DFT results

With PET-OMat-S (machine-learned potential), we obtain for CdMnZnSe3 (space group Imm2) (remark: not the ground state) a B$_{0}$ of 49 GPa.
Calculations on hexagonal CHf$_{3}$N$_{2}$ (space group P6$_{3}$22) with PBE yield a DOS near E$_{F}$ (about ±0.4 eV) of 0.273 states/eV per atom.